First-principles data

Formula	Symmetry	Theory	Optical absorption edge at 1 μm⁻¹ (direct transitions only) [eV]	Calculated absorption onset relative to the band gap [eV]	Optical absorption edge at 10 μm⁻¹ (direct transitions only) [eV]	Direct optical absorption coefficient α at λ = 589 nm [per μm]	η_max of an ideal 0.5 μm thick solar cell (direct transitions only) [%]
CaCe(CO3)2F	C2/c	r2SCAN+U shifted to the HSE06 gap	5.65	0.94	8.00	0.00	0.0
RbCaCdCl5	C2/c	r2SCAN+rVV10 shifted to the HSE06 gap	5.58	0.05	6.09	0.00	0.0
RaAmF5	C2/c	r2SCAN shifted to the HSE06 gap	3.84	0.04	7.58	0.00	0.1
PbMgBr4	P2/m	r2SCAN+rVV10 shifted to the HSE06 gap	4.40	0.65	4.55	0.00	0.0
Na2BaCuF8	P-1	r2SCAN shifted to the HSE06 gap	3.57	0.01	4.57	0.00	0.5
Ra3P2S8	P-3m1	r2SCAN+rVV10 shifted to the HSE06 gap	3.80	0.68	4.54	0.00	0.4
NaAc5S8	I-4	r2SCAN+rVV10 shifted to the HSE06 gap	3.49	0.36	3.82	0.00	1.6
C9H14O5	P2_1	r2SCAN+rVV10 shifted to the HSE06 gap	5.89	0.03	7.49	0.00	0.0
C10H10N12NiO2	P2_1/c	r2SCAN+rVV10 shifted to the HSE06 gap	4.24	0.48	4.88	0.00	0.1
ordered BaSe0.8S0.2	Immm	r2SCAN+rVV10 shifted to the HSE06 gap	3.03	0.19	3.30	0.00	4.1
C8H12N2O6	P2_1/c	r2SCAN+rVV10 shifted to the HSE06 gap	4.04	0.00	4.06	0.00	0.0
RbAgZn2Cl6	C2/c	r2SCAN+rVV10 shifted to the HSE06 gap	5.26	0.72	5.98	0.00	0.0
K2HBO2	Cmc2_1	r2SCAN shifted to the HSE06 gap	6.26	0.09	6.44	0.00	0.0
TlCrMo2O8	P-3m1	r2SCAN+U shifted to the HSE06 gap	4.36	0.20	4.51	0.00	0.0
MgMnV4O12	C2	r2SCAN+U shifted to the HSE06 gap	2.87	0.03	3.08	0.00	6.0
C12H12N2O5SZn	P-1	r2SCAN+rVV10 shifted to the HSE06 gap	3.42	0.06	4.03	0.00	1.1
K2BaCd2O4	C2/m	r2SCAN shifted to the HSE06 gap	2.87	0.11	3.84	0.00	6.0
Li2ScO2F	Pmmn	r2SCAN shifted to the HSE06 gap	6.58	0.39	6.86	0.00	0.0
CsPbF3	R3c	r2SCAN shifted to the HSE06 gap with spin–orbit coupling	3.76	0.02	4.90	0.00	0.3
Gd2O2(SeO4)	I-42m	r2SCAN shifted to the HSE06 gap	5.78	0.22	6.27	0.00	0.0
C4H6AuClN2	P-1	r2SCAN+rVV10 shifted to the HSE06 gap	4.48	0.05	5.07	0.00	0.0
Na5NbO5	C2/c	r2SCAN shifted to the HSE06 gap	4.38	0.20	5.52	0.00	0.0
K2TiF6	P6_3mc	r2SCAN shifted to the HSE06 gap	7.23	0.02	7.51	0.00	0.0
KPuVCl6	P-31c	r2SCAN+U+rVV10 shifted to the HSE06 gap	2.78	0.02	5.40	0.00	5.8
CsPbBr2Cl	Cmcm	r2SCAN shifted to the HSE06 gap with spin–orbit coupling	3.19	0.14	3.55	0.00	2.7
Ca(H2SO4)2(HSO4)2	P-1	r2SCAN+rVV10 shifted to the HSE06 gap	9.13	1.05	9.71	0.00	0.0
CdThMo3O12	P6_3/m	r2SCAN shifted to the HSE06 gap	5.27	0.06	5.51	0.00	0.0
CoMnCrO4	Imma	r2SCAN+U shifted to the HSE06 gap	3.03	0.11	3.26	0.00	4.1
Y2(CN2)NI	Cmmm	r2SCAN shifted to the HSE06 gap	3.43	0.67	4.65	0.00	1.2
CsRbSiSe3	C2/m	r2SCAN+rVV10 shifted to the HSE06 gap	3.58	0.51	4.13	0.00	1.0
C6H4Cl2N2O	C2/c	r2SCAN+rVV10 shifted to the HSE06 gap	4.09	0.26	4.12	0.00	0.0
SrSnTeO6	P312	r2SCAN shifted to the HSE06 gap	5.16	0.57	5.62	0.00	0.0